{"compound": "rhombohedral CsF6Fe", "space_group": "No. 166", "method": "r2SCAN meta-GGA", "cell volume per atom [A^3/atom]": 17}
{"compound": "trigonal Al2LuO6Y", "space_group": "No. 164", "method": "HLE16", "conduction-band effective mass [m₀]": 0.48}
{"compound": "orthorhombic AlRu5W2", "space_group": "No. 38", "system": "on the lattice of W2Ru5Co", "method": "HSE06 hybrid DFT", "N(E) within ~0.2 eV of EF [states/eV per atom]": 0.498}
{"compound": "trigonal Ga7InSe5Te3", "space_group": "No. 156", "system": "+1.5% biaxial strain in the (0001) plane", "method": "GW (G0W0 from r2SCAN)", "calculated bandgap energy [eV]": 1.1}
{"compound": "cubic CoIr3", "space_group": "No. 221", "system": "-1.2% biaxial strain in the (001) plane", "method": "SCAN+rVV10", "cell volume per atom [A^3/atom]": 13}
{"compound": "triclinic C6H12AgN2O8", "space_group": "No. 2", "system": "+1.2% biaxial strain in the (001) plane", "method": "r2SCAN+D3(BJ)", "longest N bond length in the first coordination shell [Å]": 1.350, "εzz (z normal to the (001) plane) [%]": -1.387}
{"compound": "VPtSSe3", "space_group": "P3m1", "system": "on the lattice of TaPtSSe3", "method": "DFT (PBEsol)", "N(E) within ~0.2 eV of EF [states/eV per atom]": 0.452, "spin polarization near the Fermi level [%]": 68.31, "largest on-site spin moment [μ_B]": 1.556}
{"compound": "monoclinic C2N2O6S2", "space_group": "No. 15", "system": "at 1.5 GPa", "method": "HSE06+D3(BJ)", "remark": "without LO-TO splitting", "highest phonon wavenumber at q = 0 (without LO–TO splitting) [cm^-1]": 1790}
{"compound": "Ta7Zn6", "space_group": "R-3m", "method": "PET-OMAD-S (machine-learned potential)", "C44 [GPa]": 77.52, "VRH Poisson's ratio": 0.301, "longitudinal acoustic velocity (polycrystalline average) [km/s]": 4.541, "S-wave velocity of the polycrystalline material [km/s]": 2.421, "Debye temperature derived from elastic moduli [K]": 322.9}
{"compound": "orthorhombic CaO4Sr3", "space_group": "No. 65", "method": "rigid-ion Morse (force field)", "cell volume per atom [A^3/atom]": 16}
{"compound": "tetragonal FeGa2Ti2", "space_group": "No. 127", "system": "-3% biaxial strain in the (001) plane", "method": "DFT (PBEsol)", "εzz (z normal to the (001) plane) [%]": 3.064}
{"compound": "tetragonal PtRu4V5", "space_group": "No. 123", "method": "LAK", "magnetic moment [μ_B/atom]": 0.6}